We ran HSE06 ΔSCF on r2SCAN+rVV10 geometries on a surface Hf atom (bonded to 4 O and 2 F, and to Cl of the adsorbate; 1.1 Å below the adsorbate-free surface's top heavy atom) beside intact adsorbed ZrCl4 on fluorinated m-HfO2(001) with 7.6 bridging F/nm² (coverage 0.95 × 10¹⁴ cm⁻²) (remark: its lab check passed, but had no case like this; one of several forms of this termination; the surface is metastable, as it has a lower form; its calibration, in a metal, may not carry over; less sure for a transition metal in a compound) and found that its binding energy E_b of the hafnium 4f7/2 level with respect to the vacuum level of the surface without adsorbates (calibrated to one measured line) is 23.06 eV.